compound  symmetry  case  method  remark  energy of formation [eV]
GaAlNAs  P3m1  neutral As_{Ga}, relative to the pure elements, supercell of 36 atoms  DFT (LDA)  doubtful: it includes the strain energy of another functional's geometry  1.8
Ti2GaAs3  P-6m2  neutral V_{Ga}, relative to the pure elements, supercell of 24 atoms  revPBE  doubtful: it includes the strain energy of another functional's geometry  0.1